Computed values

As measured, B (Pnnm) has a band gap of 2.1 eV (γ (orthorhombic)). At the HSE06, without spin-orbit coupling level, γ-boron shows a calculated bandgap of the PV cell absorber of 2.21 eV.

According to r²SCAN+rVV10, Al2SeS2 [Cc, #9] has a formation energy of -1.2 eV atom⁻¹.

According to PBEsol+DMFT at 600 K with a fixed double counting, Mn24Al5 [I-43m, #217] has a share of the density of states projected onto magnetic ions at the poorer gap edge in dynamical mean-field theory (0 if there is no gap or a wide band sets it) of 0.00 %.

At the G0W0 from HSE06 level, Ca2BiF [Cmcm, #63] shows a lowest direct QP gap from one-shot GW starting from HSE06 of 1.51 eV and a G0W0 offset of the lowest direct gap above the band gap (HSE06 starting point) of 0.00 eV.

At the HSE level, CuGaSnS4 [I-4] shows a calculated band gap Eg of 2.1 eV.

According to r²SCAN, the (11-2) MnFe2Ga3 surface [C2/m, #12] has a surface energy σ of 1.2 J/m².

According to r²SCAN, the (130) Ti4CN2 surface [Cmcm, #63] has a surface energy σ of 2.0 J/m².

At the r²SCAN level, RbCaBr3 (rubidium calcium bromide) [Pnma, #62] shows a bulk modulus B of 17 GPa.

According to r²SCAN, the (0001) surface of Ba3MnN3 [P63/m] has a surface energy σ of 0.5 J/m².

At the r²SCAN level, Y3IrO6 [R-3, #148] shows a D_calc of 6.83 g cm⁻³, a decomposition energy ΔEd (compound minus competing phases) of 78 meV/atom and an E_coh per atom of 6.70 eV atom⁻¹.

According to r²SCAN, Ca3Ni2O7 [Cmc2_1, #36] has a formation energy of -2.1 eV atom⁻¹.

According to HSE, CuV2O6 (copper metavanadate) [P-1, #2] has a calculated band gap Eg of 3.5 eV.